formula  symmetry  system  functional  strain energy [meV/atom]  half-trace of the in-plane stress tensor (compression negative) [GPa]
Cu2GaAlO4  P-3m1  +0.8% biaxial strain in the (0001) plane  optB88-vdW  1.086  2.389